Computed values

r2SCAN+U, averaged at 300 K run on double perovskite CoSr2TeO6 finished: average hole effective mass = 2.93 m_e
r2SCAN, averaged at 300 K, over all directions run on NH4GaSiO4 (Pna21, no. 33) finished: average hole effective mass = 20.68 m_e
r2SCAN, without spin-orbit coupling, averaged at 300 K, over all directions run on Ge4CO6 (F-43m, no. 216) finished: average hole effective mass = 12.89 m_e
r2SCAN, averaged at 300 K, over all directions run on Sr2OCl2 (Ibam, no. 72) finished: average hole effective mass = 4.87 m_e
r2SCAN+rVV10, without spin-orbit coupling, averaged at 300 K, over all directions run on PtPd3Cs2Se6 (R-3m, no. 166) finished: average hole effective mass = 2.43 m_e
r2SCAN+rVV10, averaged at 300 K run on Cd2AsBr (Pmc21, no. 26) finished: average hole effective mass = 0.81 m_e
r2SCAN, averaged at 300 K, over all directions run on K4TeO5 (I4) (remark: or more) finished: average hole effective mass = 50.00 m_e
r2SCAN+rVV10, averaged at 300 K run on CdHgAsBr (Pmc21, no. 26) finished: average hole effective mass = 0.47 m_e
r2SCAN, without spin-orbit coupling, averaged at 300 K, over all directions run on Sn3AgPt2Th2Tm (P3m1, no. 156) finished: average hole effective mass = 0.39 m_e
r2SCAN, without spin-orbit coupling, averaged at 300 K run on CaPbS2 (I41/amd) finished: average hole effective mass = 0.29 m_e
r2SCAN+rVV10, averaged at 300 K run on InZnCdOF5 (P21/c, no. 14) finished: average hole effective mass = 2.51 m_e
r2SCAN, averaged at 300 K, over all directions run on BaCa2Cd4Zn2P6 (C2/m) finished: average hole effective mass = 0.40 m_e
r2SCAN, averaged at 300 K, over all directions run on V4CsS8 (C2, no. 5) finished: average hole effective mass = 3.05 m_e
r2SCAN+U, averaged at 300 K run on MnNiTl2O6 (Ibca, no. 73) finished: average hole effective mass = 2.99 m_e
r2SCAN+rVV10, without spin-orbit coupling, averaged at 300 K, over all directions run on LuCuZn2Te4 (R3m) finished: average hole effective mass = 0.39 m_e
r2SCAN, averaged at 300 K, over all directions run on AlSr2SbO6 (Fm-3m, no. 225) finished: average hole effective mass = 1.71 m_e